First-principles data

BLYP predicts that rutile ZnF2 (P42/mnm) (remark: the highest of several in any direction) has a LO phonon at Γ of 453 cm⁻¹.
Experimentally, GaN (P63mc) has a zone-centre LO phonon of 91.2 meV, or 736 cm⁻¹. RPBE predicts that alpha-GaN (remark: the highest of several in any direction) has a LO phonon at Γ of 682 cm⁻¹.
PBE+D3 gives xenotime ErPO4 (remark: the highest of several in any direction) a LO phonon at Γ of 1157 cm⁻¹.
RPBE gives scheelite-type CaMoO4 (I41/a) (remark: the highest of several in any direction) a LO phonon at Γ of 871 cm⁻¹.
PBE0 gives ZnCo2O4 (Fd-3m) (remark: the highest of several) a LO phonon at Γ of 750 cm⁻¹.
revPBE gives sulvanite VCu3S4 (P-43m) (remark: the highest of several) a LO phonon at Γ of 438 cm⁻¹.
r2SCAN+D3 gives ZrRb2F6 (P-3m1) (remark: the highest of several in any direction) a LO phonon at Γ of 587 cm⁻¹.
HSE06 predicts that PtSe2 (P-3m1) (remark: it relaxed far from the starting structure; the highest of several in any direction) has a LO phonon at Γ of 243 cm⁻¹.
r2SCAN+rVV10 gives Nb6K4O17 (Pna21) (remark: the highest of several in any direction) a LO phonon at Γ of 945 cm⁻¹.
B3LYP gives TiS3 (P21/m) (remark: it relaxed far from the starting structure; the highest of several in any direction) a LO phonon at Γ of 573 cm⁻¹.
HSE06 gives bismuthinite (Bi2S3) (remark: the highest of several in any direction) a LO phonon at Γ of 315 cm⁻¹.
revPBE predicts that RbCoF3 (Pm-3m) (remark: the highest of several) has a LO phonon at Γ of 381 cm⁻¹.
PBEsol gives corundum-type Ta2Mg4O9 (remark: the highest of several in any direction) a LO phonon at Γ of 792 cm⁻¹.
r2SCAN+D4 predicts that rhombohedral Sb2Te3 (R-3m) (remark: the highest of several in any direction) has a LO phonon at Γ of 164 cm⁻¹.
BEEF-vdW predicts that δ-TiN (remark: the same as its TO mode, since it is a metal in this method) has a LO phonon at Γ of 504 cm⁻¹.
RPBE gives HoPO4 (I41/amd) (remark: the highest of several in any direction) a LO phonon at Γ of 1119 cm⁻¹.